DFT results

compound, space group, system, method, remark, result
HZO, "P2_1, no. 4", "interstitial nitrogen (N_i), an ordered alloy", DFT-r2SCAN, -, "distance from the N atom to its nearest neighbour, O (charge -1) 1.45 Å; distance from the N atom to its nearest neighbour, Zr (charge -3) 2.06 Å"
gaseous ZrI3, -, name: zirconium triiodide, binary-encounter-Bethe (BEB) theory on Hartree-Fock orbitals with an ωB97M-V threshold, not checked against measurements; Hartree-Fock's electronic state may differ from DFT's, peak total electron-impact ionization cross section 19.6 Å²; electron energy at the peak of the ionization cross section 55 eV
pristine C54-TiSi2(001), -, "reaction C3H9Si* + H2O → C3H10OSi + H* at a full inhibitor layer of (dimethylamino)trimethylsilane (bound by SiMe3(NMe2) → SiC3H9* + C2H6N*; 1.3 per nm²), 1.57 nm² cell", r2SCAN+rVV10, this method missed its lab check on layers' densities and losses; a higher saddle may lie on the way; the slab has a lower form, activation barrier (from the adsorbed state) 0.55 eV; transition-state energy (relative to the separated reactants) -0.15 eV
LuAl3, "Pm-3m, no. 221", Lu_Al-V_Al pair, DFT-PBEsol, not checked against measurements, binding energy (positive if they attract) (Al vacancy and Lu on Al's site) 0.22 eV
"TiBr4 adsorbed on the clean, buckled-dimer Si(100)-p(2×2) surface", -, "coverage 0.85 per nm², intact", r2SCAN+rVV10, "this method missed its lab check; partly dissociated, with a bond stretched by over 18%; the gap nearly closes, so it's sensitive to the cell and method; at best metastable, as a reacted form is lower in r2SCAN+rVV10", adsorption energy (negative if bound) -2.29 eV
L12 Pt3Ag, Pm-3m, -, r2SCAN+SOC, not checked against measurements, Fermi surface area summed over both spins 40.4 Å⁻²; mean Fermi velocity 4.71 ×10⁵ m/s; density of states at the Fermi level 0.934 states/(eV atom)
gaseous AuCl(NMe3), -, -, PBE0-D3(BJ), -, Au-Cl distance (centre to ligand) 2.226 Å; Au-N distance (centre to ligand) 2.095 Å; intrinsic atomic orbital charge on the central Au 0.33 e; Bader charge on the central Au 0.27 e
nitrogen on the oxygen site near the interface of a-Al2O3 on a-InGaZnO4, -, 6.5 Å into the amorphous InGaZnO4 from interface 1, DFT-r2SCAN, one site in one model; shallow levels aren't counted; includes a wider rearrangement of the stack, stable charge with the Fermi level at the VBM of amorphous InGaZnO4 3 e; stable charge with the Fermi level at the CBM of amorphous InGaZnO4 -1 e
the fourth transition state in the aqueous cleavage of the Si-O bond of Si(OSiH3)3-OH (a cluster model of SiO2) by NH3, -, "3 further explicit waters, etchant at 1 mol/L, associative path; at this point: Si-O breaks", B3LYP-D4/C-PCM, -, Si-O distance (bond to the leaving group) 2.471 Å; magnitude of the imaginary frequency 80 cm-1
gaseous Ga(O2CH)2⁺, -, "singlet, cation of: bis(formato)gallium", ωB97X-D3(BJ), -, Ga-O distance (center to ligand) 1.916 Å; smallest O-Ga-O angle 69 degrees; largest O-Ga-O angle 133 degrees
non-crystalline InGaZnO4, -, "O atom (of a hydroxyl; neighbours Ga at 1.85 Å (which has 4 O), Ga at 2.01 Å (6 O); H at 1.006 Å; 1.01 Å from the defect) at interstitial H (charge -1; as a hydroxyl; nearest metals Ga at 2.2 Å, Ga at 2.5 Å, Ga at 2.7 Å, Zn at 2.8 Å and In at 3.0 Å)", DFT-r2SCAN, "such values missed their lab check; a learned potential made the glass; metals trap two of the electrons, and in HSE06 such forms are almost never as stable as charge +1; includes a lasting rearrangement of the glass", quadrupole coupling C_Q of ¹⁷O 5.69 MHz; field-gradient asymmetry η 0.19
a-InGaO (In:Ga = 1:5), -, "Ga atom (neighbours O at 1.91, 1.92, 2.02, 2.09 and 2.25 Å; H at 1.66 Å; nearest metal Ga at 3.02 Å; 1.66 Å from the defect) at interstitial H (charge -1; as H on metal; nearest metals Ga at 1.7 Å, In at 2.3 Å, Ga at 2.5 Å, In at 2.8 Å and In at 3.1 Å)", DFT-r2SCAN, such values missed their lab check; a learned potential made the glass; usually not the lowest form at this charge, quadrupole coupling C_Q of ⁷¹Ga 29.9 MHz; field-gradient asymmetry η 0.59
dissociative electron capture by gaseous BHF2 to give BF2 + H⁻, -, -, r2SCAN-D4//ωB97X-D3(BJ), not checked against measurements, thermochemical threshold energy at 0 K 3.71 eV
"freestanding (011)-oriented HfO2 thin film 8 cation layers thick, cut from the ferroelectric orthorhombic Pca2_1 phase", -, "polar axis c, at +3% biaxial strain, with 1 × (OH⁻ added on the positive face and H⁺ added on the negative face) per 39 Å² cell", r2SCAN+rVV10, not checked against measurements, effective coordination number in cation layer 7 (counted from the polarization's positive face) 6.6; effective coordination number in cation layer 8 (counted from the polarization's positive face) 5.2
gas-phase reaction AlMeF2 → AlF2 + Me, -, -, a collision-limit estimate on CCSD(T)//PBE0-D3(BJ), not checked against measurements, log10 of an upper bound on the high-pressure rate constant in s⁻¹ (200 °C) -20.9; log10 of an upper bound on the high-pressure rate constant in s⁻¹ (300 °C) -14.1; log10 of an upper bound on the high-pressure rate constant in s⁻¹ (400 °C) -9.3
alpha-quartz silica, "P3_221, no. 154", "boron–nitrogen defect pair (B_Si–N_O), charge +1, spin 1/2, about C1 symmetry, nucleus: O with 1 B at 1.33 Å and 1 Si at 1.64 Å, 2.44 Å from the atom with the most spin", PBEsol on HSE06 geometries, -, isotropic ¹⁷O hyperfine coupling a -2.39 MHz; axial ¹⁷O hyperfine coupling b (A∥ = a + 2b) -5.57 MHz; quadrupole coupling eQVzz/h of ¹⁷O -5.26 MHz; net spin on the atom (in its Voronoi cell) 0.031 electrons
reaction Al(CH3)* → Al* + CH3* on Al-terminated γ-TiAl(110), -, -, optB88-vdW//rev-vdW-DF2, this method puts whole depositions too far uphill, reaction energy (each species adsorbed separately) 1.08 eV
oxygen interstitial defect in amorphous In-Ga-Zn oxide of metal composition In:Ga:Zn = 1:1:4, -, "at a site where it rests at charge 0 as a peroxide ion, with O bonded to Zn at 1.94 Å, Zn at 1.94 Å, In at 2.54 Å, and O bonded to In at 2.12 Å, Zn at 2.21 Å", DFT-HSE06, "a learned potential made the glass; not checked against measurements, and a related check on crystals missed; the RPA puts such levels lower in energy; one site in one model", transition level below conduction band (0/-2) 0.98 eV
gas-phase reaction Si(CH3)2(N(CH3)2)2 + SiH3OH → Si(CH3)2(OSiH3)(N(CH3)2) + HN(CH3)2, -, "second reactant: a molecular model of a lone silanol, in its smallest model; surface modeled: silica", ωB97M-V//ωB97X-D3(BJ), -, Eckart tunneling factor at the highest transition state (100 °C) 1; Eckart tunneling factor at the highest transition state (200 °C) 1; Eckart tunneling factor at the highest transition state (300 °C) 1; Eckart tunneling factor at the highest transition state (400 °C) 1
Na-In co-doped wurtzite ZnO with 8.33% Na and 8.33% In on the cation sites, -, "stress-free, one quasi-random Zn40Na4In4O48 cell", DFT-r2SCAN, not checked against measurements, static permittivity perpendicular to c (at fixed strain) 9.15; static permittivity along c (at fixed strain) 10.26
"In-Ga-Zn oxide (amorphous, 4:2:3 metal atomic ratio)", -, "O atom (bonded to 2 In, 1 Ga and 1 Zn at 1.88 to 2.31 Å), defect-free, quenched sample 3", HSE06 on r2SCAN geometries, such values missed their lab check; a learned potential made the glass, quadrupole coupling C_Q of ¹⁷O 2.57 MHz
Sn at the Cu(111)/Ti(0001) coincidence interface, -, "one solute atom per 0.66 nm², matched at 4:3 surface cells, rotated by 30°, Ti strained by -0.6% and -0.6%", DFT-PBEsol, "not checked against measurements; an idealized interface, with no sites tried inside the Ti", segregation energy from a substitutional site in bulk Cu (negative if bound) (most stable site) -0.27 eV
gas-phase reaction Mo(cod)(CO)4 → Mo(cod)(CO)3 + CO, -, "cod: 1,5-cyclooctadiene", a collision-limit estimate on r2SCAN-D4//PBE0-D3(BJ), not checked against measurements, log10 of an upper bound on the high-pressure rate constant in s⁻¹ (200 °C) 1.0; log10 of an upper bound on the high-pressure rate constant in s⁻¹ (300 °C) 4.0; log10 of an upper bound on the high-pressure rate constant in s⁻¹ (400 °C) 6.2
indium arsenide, "F-43m, no. 216", "Al_In at the (111) CTB, a rotation twin, charge 0", DFT-r2SCAN, not checked against measurements, "segregation energy (on the site nearest the fault plane, negative if bound) 0.014 eV; segregation energy (on the lowest site near the fault, negative if bound) -0.004 eV; change in the fault energy per 1% of sites (estimated for a dilute random solution) 0.0 mJ/m²"